{"compound": "gas-phase reaction AlBr3(NMe3) → AlBr3 + NMe3", "method": "PBE0-D3(BJ)", "Al-N bond length to the leaving ligand in the reactant [Å]": 2.013, "total Mayer-Wiberg bond order to the leaving ligand": 0.42, "relaxed bond stiffness (inverse compliance) of the bond being cleaved [N/m]": 142, "total Bader charge of the departing ligand in the reactant complex [e]": 0.02, "vertical electronic dissociation energy (unrelaxed fragments) [kJ/mol]": 234}